{"formula": "CaLi4AsP", "sg": "P2/m", "xc": "DFT (LDA)", "remark": "doubtful: it includes the strain energy of another functional's geometry", "energy of mixing from CaLi4P2 and CaLi4As2 in the R-3m structure [meV/atom]": 2.203}